1. Ba2Cu(AsO4)2 in No. 12: r2SCAN shifted to the HSE06 gap lowest photon energy with direct absorption coefficient α_dir ≥ 1 μm⁻¹ 4.27 eV, computed absorption threshold measured from the band-gap energy 0.08 eV, lowest photon energy with direct absorption coefficient α_dir ≥ 10 μm⁻¹ 4.27 eV, direct absorption coefficient at 589 nm 0.00 per μm, ideal PCE at 0.5 μm absorber thickness (direct transitions only) 0.0 %
2. VS (vanadium(II) sulfide) in No. 194: r2SCAN shifted to the HSE06 gap lowest photon energy with direct absorption coefficient α_dir ≥ 1 μm⁻¹ 2.84 eV, computed absorption threshold measured from the band-gap energy 0.17 eV, lowest photon energy with direct absorption coefficient α_dir ≥ 10 μm⁻¹ 2.97 eV, direct absorption coefficient at 589 nm 0.00 per μm, ideal PCE at 0.5 μm absorber thickness (direct transitions only) 6.3 %
3. C6H12Cl2GeSe2 in No. 36: r2SCAN+rVV10 shifted to the HSE06 gap lowest photon energy with direct absorption coefficient α_dir ≥ 1 μm⁻¹ 3.38 eV, computed absorption threshold measured from the band-gap energy 0.10 eV, lowest photon energy with direct absorption coefficient α_dir ≥ 10 μm⁻¹ 3.43 eV, direct absorption coefficient at 589 nm 0.00 per μm, ideal PCE at 0.5 μm absorber thickness (direct transitions only) 1.8 %
4. BaGa2I8 in No. 12: r2SCAN+rVV10 shifted to the HSE06 gap lowest photon energy with direct absorption coefficient α_dir ≥ 1 μm⁻¹ 3.09 eV, computed absorption threshold measured from the band-gap energy 0.17 eV, lowest photon energy with direct absorption coefficient α_dir ≥ 10 μm⁻¹ 3.61 eV, direct absorption coefficient at 589 nm 0.00 per μm, ideal PCE at 0.5 μm absorber thickness (direct transitions only) 3.7 %